Simulation summary

We ran r2SCAN+SOC on a 2D form of NbSeS (remark: doubtful) and found that its work function is 5.79 eV.

When a 2D form of WTaTe₄ is calculated with PBE, the work function is 4.78 eV.

We ran PBE on a sheet of HfSnSe4 (-2% uniaxial strain along a shortest lattice vector) and found that its work function is 5.73 eV.

We ran PBE on a 2D form of Sn₄Se₃STe₄ (in-plane strain: +2%, biaxial) (remark: doubtful) and found that its work function is 5.62 eV.

When a 2D form of TiVO₄ (in-plane uniaxial ε = -0.75%, ⊥ shortest lattice translation) is calculated with WC, the work function is 6.26 eV.

When a 2D form of TaSnS₄ is calculated with BLYP, the work function is 5.48 eV.

When a 2D form of NiTe (nickel monotelluride) is calculated with PBE (remark: doubtful), the work function is 4.47 eV.

When a 2D form of Hf₃TaS₆Se₂ is calculated with PBE, the work function is 5.30 eV.

We ran LDA on a sheet of YCI (+0.75% uniaxial strain along a shortest lattice vector) and found that its work function is 4.70 eV.

When a sheet of HfWS2Se2 is calculated with MS2 (remark: doubtful), the work function is 5.71 eV.

When a 2D form of InSbTe₃ (in-plane strain: +1.5%, biaxial) is calculated with r2SCAN, the work function is 5.23 eV.

When a sheet of HfSTe is calculated with PBE (remark: doubtful), the work function is 4.59 eV.